Calculations on the (112̄0) facet of rhombohedral InGaPAs (R3m) (4.1 Å film) with DFT (PBE) yield an electron affinity (EA) of 3.62 eV.
Calculations on neutral interstitial Li in wurtzite zinc sulfide (36-atom cell, S-rich) with DFT (r2SCAN) yield a formation energy of 1.41 eV.
Calculations on the (112̄0) facet of rhombohedral PbSnO₂ (R3m) (3.8 Å film) with DFT (PBEsol) yield a theoretical band-gap energy of 2.07 eV.
With revPBE, we obtain for neutral interstitial H in rhombohedral AsFe₂SbO₆ (R3m) (30-atom cell) (remark: doubtful) a cell spin magnetic moment of 0.146 μB and a largest on-site spin moment of 3.711 μB.
Calculations on a neutral native O interstitial in trigonal La₃YO₆ (P3m1) (30-atom cell, from the pure elements) with SevenNet-0 (machine-learned potential) yield a formation energy of 0.29 eV.
Calculations on rhombohedral Li₂BiNbO₆ (R3̄) with MACE-MPA-0 (machine-learned potential) yield an E_form of -1.97 eV atom⁻¹.
With DFT (PBEsol), we obtain for rosiaite-type lead metaantimonate a static dielectric constant ε0 of 16.2.
Calculations on monoclinic La₂TaNbO₈ (P2) with MACE-MPA-0 (machine-learned potential) yield a bulk modulus K of 131 GPa.
With rVV10, we obtain for a free-standing 2D crystal of monoclinic WMoSTe₃ (C2/m) (2 layers) an electron affinity (EA) of 4.27 eV.
With DFT (PBEsol), we obtain for monoclinic Pt₄S₃Se₃Te₂ (Pm) a mean interatomic distance between platinum and its 6 nearest neighbouring atoms of 2.511 angstrom.
Calculations on the (010) facet of orthorhombic CdHg₄Se₄Te (Imm2) (9.0 Å film) with DFT (r2SCAN) yield a valence band maximum below the vacuum level of 5.47 eV.
In experiments on ZrO2 (monoclinic, P21/c), the mean surface energy is 1.9 J/m² (surface enthalpy, derived from experimental data). With DFT (PBE), we obtain for the (100) surface of ZrO2 (Pca21) (10.5 Å film) (remark: doubtful: it includes the strain energy of another functional's geometry) a surface formation energy of 1.11 J m-2.